Computed values

hafnon (hafnium orthosilicate), Y–Ti defect pair (Y_{Hf}–Ti_{Hf}), charge -1, atom: Ti with 8 O at 1.98 to 2.37 Å, part of the defect
functional: HSE06 ΔSCF on r2SCAN geometries
remark: such values missed their lab check, which had only other elements
Ti 2p core-level shift with respect to Ti_Hf in the 0 charge state: -0.31 eV

tetragonal strontium titanium oxide in I4/mcm, Cr incorporated on the Ti sublattice, charge +2, atom: Ti with 6 O at 1.82 to 2.21 Å, 3.9 Å from the defect
functional: r2SCAN ΔSCF
remark: such values missed their lab check, which had only other elements; metastable, as the same atoms form a lower defect
Ti 2p core-level shift (CLS) referenced to the ideal bulk crystal: -0.06 eV
initial-state component of the titanium 2p XPS chemical shift, referenced to the defect-free host: -0.14 eV
final-state contribution to the Ti 2p core-level shift relative to the perfect crystal: 0.08 eV